Calculated properties

Pd4BH3 (Pbam) by r2SCAN → atomic volume 9.7 Å³/atom
monoclinic V2BrClF4 (P2/m, No. 10), temperature: 300 by r2SCAN+U+rVV10 → four-phonon scattering fraction for heat-carrying modes at 300 K from the Boltzmann transport equation with r2SCAN+U 11.5 %, phonon mean free path at 50% cumulative lattice thermal conductivity at 300 K (BTE, r2SCAN+U) 10.4 nm
orthorhombic GeSi2N2 (Cmc2_1, No. 36), temperature: 300 by HSE06 → lattice thermal cond. κ_latt ∥ c (T = 300 K, HSE06, Boltzmann eq.) 63.28 W/m-K, κL enhancement of the isotopically pure crystal over natural abundance at 300 K in HSE06 8.9 %
tetragonal lithium tetrathiophosphate (I-42m, No. 121) by r2SCAN → calculated Eg^dir 3.27 eV
orthorhombic Sc2SnS5 (Imm2, No. 44) by r2SCAN → net magnetization 0.00 μB per atom
Cs2AgNbTe4 (Fddd), temperature: 300 by HSE06 → lattice thermal cond. κ_latt ∥ c (T = 300 K, HSE06, Boltzmann eq.) 0.14 W/m-K
orthorhombic Mg2BeS3 (Imm2, No. 44), temperature: 300 by Boltzmann equation in PET-MAD, on a structure that the potential relaxed and DFT didn't → average κL at 300 K (MLIP, BTE) 24.79 W/m-K, lattice thermal conductivity along the most conductive direction at 300 K from the Boltzmann transport equation with a machine-learned potential 24.90 W/m-K, lattice thermal conductivity along the least conductive direction at 300 K (BTE, machine-learned potential) 24.68 W/m-K, κL,max/κL,min at 300 K (MLIP, BTE) 1.01, κL,avg (300 K, isotopically pure, BTE, MLIP) 25.83 W/m-K, phonon ⟨Γ/ω⟩ at 300 K (MLIP, BTE) 0.70 %
hexagonal Al5C3N (P6_3/mmc, No. 194) by Boltzmann equation in the hybrid HSE06 → coherence fraction κC/κL at 300 K (HSE06, BTE) 3.84 %, κph anisotropy ratio (max/min, 300 K, HSE06-BTE) 1.10, κL along the lowest-κ direction at 300 K (HSE06, BTE) 16.36 W/m-K, avg. phonon linewidth/frequency (300 K, BTE, HSE06) 2.08 %, direction-averaged lattice thermal conductivity κ_lat at 300 K from the HSE06 phonon BTE 17.41 W/m-K, κl,avg (HSE06, T = 300 K, grain size 20 nm) 7.5 W/m-K